We ran HSE06 hybrid DFT on a single Fe atom adsorbed on a suspended h-BN monolayer (remark: the conduction band edge is a weakly bound state; such values missed their lab check) and found that its transition level below conduction band (+1/0) is 4.27 eV and its transition level below conduction band (0/-1) is 0.36 eV.
When interstitial Te inside the layer in free-standing monolayer 2H-WTe2 is calculated with r2SCAN+rVV10 (remark: the same atoms are lower as another defect; such values missed their lab check), the transition level below conduction band (0/-1) is 0.00 eV.
We ran HSE06 (relaxed in HSE06) on interstitial oxygen in amorphous indium zinc oxide (In:Zn = 1:3) (at a site where it rests at charge 0 as a peroxide ion, with O bonded to Zn at 1.98 Å, Zn at 2.00 Å, and O bonded to Zn at 1.99 Å, In at 2.14 Å) (remark: a learned potential made the glass; not checked against measurements, and a related check on crystals missed; the RPA puts such levels lower in energy; one site in one model; includes a lasting rearrangement of the glass) and found that its transition level below conduction band (0/-2) is 0.56 eV.
When fluorine incorporated in place of oxygen in an amorphous Ga-Zn-O network (Ga-to-Zn ratio of 1 to 2) (at an O site originally bonded to Ga at 1.83 Å, Ga at 1.85 Å, Zn at 1.99 Å) is calculated with r2SCAN meta-GGA (remark: a learned potential made the glass; not checked against measurements; one site in one model; one of its charges may have a lower form; includes a lasting rearrangement of the glass), the transition level below conduction band (+1/-1) is -0.74 eV.
When interstitial oxygen in amorphous indium gallium zinc oxide (In:Ga:Zn = 2:1:2) (at a site where it rests at charge 0 as a peroxide ion, with O bonded to Ga at 1.97 Å, In at 2.24 Å, and O bonded to Zn at 1.98 Å, Zn at 2.00 Å, Zn at 2.43 Å) is calculated with DD-PBE0 (remark: a learned potential made the glass; not checked against measurements, and a related check on crystals missed; a single hole may be bound too weakly; one site in one model; a lower form exists; includes a lasting rearrangement of the glass), the transition level below conduction band (-1/-2) is 1.62 eV and the transition level above valence band (-1/-2) is 1.45 eV.
We ran r2SCAN meta-GGA on interstitial H in amorphous In-Ti oxide (In:Ti = 5:1) (mean over samples) (remark: a learned potential made the glass; not checked against measurements; the RPA puts such levels lower in energy; single trapped electrons weren't searched, and may be lower in hybrids) and found that its transition level below conduction band (+1/-1, between each charge's most stable site, counting only the hydride at -1) is -1.01 eV and its transition level below conduction band (+1/-1, between each charge's most stable site) is -0.63 eV.
When a molecule of O2 occupying an interstice in an amorphous oxide of Ga and Zn in the atomic ratio 5:1 (at a site beside a void where it rests at charge 0 as a triplet O2 molecule, with O bonded to no metal, and O bonded to no metal) is calculated with r2SCAN meta-GGA (remark: a learned potential made the glass; not checked against measurements, and a related check on crystals missed; one site in one model), the transition level below conduction band (0/-2) is 0.71 eV, the transition level below conduction band (0/-1) is 0.50 eV and the transition level below conduction band (-1/-2) is 0.93 eV.
We ran HISS on interstitial hydrogen in amorphous indium tin zinc oxide (In:Sn:Zn = 1:1:1) (150-atom sample no. 1) (remark: a learned potential made the glass; not checked against measurements) and found that its transition level below conduction band (+1/-1, between each charge's most stable site, counting only the hydride at -1) is -0.95 eV and its transition level below conduction band (+1/-1, between each charge's most stable site) is -0.75 eV.
When an interstitial O2 molecule in amorphous InGaZnO4 of low density (4.75 g/cm³) (at a site beside a void where it rests at charge 0 as a triplet O2 molecule, with O bonded to Zn at 2.42 Å, and O bonded to no metal) is calculated with HSE06 (relaxed in HSE06) (remark: a learned potential made the glass; not checked against measurements, and a related check on crystals missed; one site in one model), the transition level below conduction band (-1/-2) is 0.34 eV.
When O-vacancy defect in a-In-Ga-Zn-O of metal composition In:Ga:Zn = 3:1:2 (atomic) (mean over 3 sites with 1 In + 1 Ga + 2 Zn around the O site) is calculated with HSE06 hybrid DFT (remark: a learned potential made the glass; not checked against measurements; the RPA puts such levels lower in energy; leaves out sites that trap nothing; some of its traps are shallow in r2SCAN, and may ionise in a larger cell), the transition level below conduction band (+2/0, after any downhill hop at each charge) is -0.30 eV.
We ran r2SCAN meta-GGA on interstitial O in amorphous In-Ga oxide (In:Ga = 1:1) (at a site where it rests at charge 0 as a peroxide ion, with O bonded to Ga at 1.90 Å, In at 2.18 Å, In at 2.53 Å, and O bonded to In at 2.13 Å, In at 2.43 Å) (remark: a learned potential made the glass; not checked against measurements, and a related check on crystals missed; the RPA puts such levels lower in energy; one site in one model) and found that its transition level below conduction band (0/-2) is 1.05 eV.
When interstitial oxygen in amorphous indium zinc oxide (In:Zn = 5:1) (at a site where it rests at charge 0 as a peroxide ion, with O bonded to In at 2.19 Å, In at 2.20 Å, In at 2.64 Å, and O bonded to In at 2.13 Å, In at 2.29 Å) is calculated with HISS (remark: a learned potential made the glass; not checked against measurements, and a related check on crystals missed; one site in one model; includes a lasting rearrangement of the glass), the transition level below conduction band (0/-2) is 0.96 eV and the transition level above valence band (0/-2) is 1.84 eV.
We ran HISS on F on O's site in amorphous In-Ga-Zn oxide (In:Ga:Zn = 2:2:1) (at an O site originally bonded to In at 2.05 Å, In at 2.13 Å, In at 2.16 Å) (remark: a learned potential made the glass; not checked against measurements; one site in one model; includes a lasting rearrangement of the glass) and found that its transition level below conduction band (+1/-1) is 0.04 eV.
We ran HISS on a-InGaZnO (In:Ga:Zn = 1:3:6) with one O atom replaced by F (at an O site originally bonded to Ga at 1.83 Å, Zn at 1.94 Å, Zn at 1.94 Å, Zn at 2.40 Å) (remark: a learned potential made the glass; not checked against measurements; one site in one model; one of its charges may have a lower form) and found that its transition level below conduction band (+1/-1) is -0.29 eV.
We ran DD-PBE0 on interstitial O in amorphous In-Ga-Zn oxide (In:Ga:Zn = 2:1:1) (at a site where it rests at charge 0 as a peroxide ion, with O bonded to Ga at 2.01 Å, In at 2.18 Å, and O bonded to In at 2.20 Å, In at 2.21 Å, In at 2.60 Å) (remark: a learned potential made the glass; not checked against measurements, and a related check on crystals missed; a single hole may be bound too weakly; one site in one model; includes a lasting rearrangement of the glass) and found that its transition level below conduction band (-1/-2) is 1.66 eV and its transition level above valence band (-1/-2) is 1.65 eV.
We ran r2SCAN meta-GGA on interstitial H in amorphous In2O3 (in cells of 150 atoms) (mean over samples) (remark: a learned potential made the glass; not checked against measurements; the RPA puts such levels lower in energy) and found that its transition level below conduction band (+1/-1, between each charge's most stable site, counting only the hydride at -1) is -1.61 eV.
When self-trapped holes (a peroxide at charge +2) in amorphous In-Ga-Zn oxide (In:Ga:Zn = 2:3:1) (on atoms within a few Å of an O site at the top of the valence band, originally bonded to Ga at 1.86 Å, Zn at 1.88 Å, In at 2.06 Å) is calculated with DD-PBE0 (remark: a learned potential made the glass; not checked against measurements, and a related check on crystals missed; one site in one model), the transition level below conduction band (+2/0) is 2.13 eV and the transition level above valence band (+2/0) is 1.49 eV.
We ran HSE06 (relaxed in HSE06) on a-InGaZnO (In:Ga:Zn = 5:1:3) with one O atom replaced by N (at an O site originally bonded to Zn at 1.91 Å, Zn at 1.99 Å, In at 2.25 Å) (remark: a learned potential made the glass; not checked against measurements, and a related check on crystals missed; one site in one model) and found that its transition level below conduction band (+1/0) is -0.03 eV and its transition level above valence band (+1/0) is 2.01 eV.